Compound; Space group; Functional; Remark; Energy of mixing from LiBiO3 and KBiO3 in the R-3c structure [meV/atom]
rhombohedral potassium lithium bismuth oxide (KLiBi2O6); R32, rhombohedral; PBEsol+D3; doubtful: the cell and its end members may not have kept one structure; 67.69